Calculated properties

With DFT (r2SCAN), we obtain for Zn2CdMg3Te6 in Cm a hole mass (harmonic mean over directions) of 0.419 m_e.
With rev-vdW-DF2, we obtain for CO2-III in Cmce (+1.2% uniaxial strain along [100]) a hole mass (harmonic mean over directions) of 2.939 m_e, an energy relative to the unstrained cell of -0.091 meV/atom and a uniaxial stress, positive in tension of 0.154 GPa.
Calculations on HfSrBaS4 in Cmmm (+1% (001) biaxial strain) with DFT (PBEsol) (remark: doubtful) yield a hole mass (harmonic mean over directions) of 0.841 m_e.
Calculations on sodium chloride in R3m (cell parameters taken from AgCl) with DFT (r2SCAN) yield a hole mass (harmonic mean over directions) of 2.067 m_e.
Calculations on C4H9N5 in C2/c (-1.5% (001) biaxial strain) with optB88-vdW yield a hole mass (harmonic mean over directions) of 3.506 m_e, an energy relative to the unstrained cell of 0.525 meV/atom and a mean in-plane stress, positive in tension of -0.712 GPa.
Calculations on C4Br4S3 in P-1 with HSE06+D3 (remark: doubtful) yield a hole mass (harmonic mean over directions) of 3.313 m_e.
With rVV10, we obtain for C2H9N4O4P in Cc (remark: doubtful: the cell isn't fully relaxed) a hole mass (harmonic mean over directions) of 5.190 m_e.
Calculations on MnTiHfPb3O9 in P3m1 with DFT (r2SCAN) yield a hole mass (harmonic mean over directions) of 0.480 m_e and a largest spin moment on one atom of 2.764 μB.
With DFT (r2SCAN), we obtain for TiO2(B) in C2/m (+0.5% uniaxial strain along [100]) (remark: doubtful) a hole mass (harmonic mean over directions) of 3.850 m_e. Measurements on unstrained TiO2 (anatase, I41/amd) find a hole mass of 0.8 m_e (298 K).
With LDA+SOC, we obtain for Au2Se in Pn-3m a hole mass (harmonic mean over directions) of 0.562 m_e.
Calculations on Zn3Se2Te in I-4m2 with WC+SOC yield a hole mass (harmonic mean over directions) of 0.138 m_e.
With AM05, we obtain for Mg4RbSb3 in P4/mmm (+1% axial strain along [001] at fixed cross-section) a hole mass (harmonic mean over directions) of 0.554 m_e, an energy relative to the unstrained cell of 0.275 meV/atom and a uniaxial stress, positive in tension of 0.291 GPa.
With rVV10, we obtain for COSe in R3m (+1.5% (10-10) biaxial strain) (remark: doubtful) a hole mass (harmonic mean over directions) of 2.138 m_e.
Calculations on K2SnF6 in Fm-3m with DFT (LDA) (remark: doubtful) yield a hole mass (harmonic mean over directions) of 3.724 m_e.
Calculations on LaSF in P4/nmm (+0.5% biaxial strain in the (001) plane) with DFT (PBEsol) yield a hole mass (harmonic mean over directions) of 1.070 m_e, an energy relative to the unstrained cell of 0.437 meV/atom and a mean in-plane stress, positive in tension of 0.758 GPa.
With DFT (PBEsol), we obtain for weberite-type NbLa3O7 in Pnma (+2.4% (100) biaxial strain) a hole mass (harmonic mean over directions) of 2.872 m_e, an energy relative to the unstrained cell of 10.40 meV/atom and a mean in-plane stress, positive in tension of 4.635 GPa.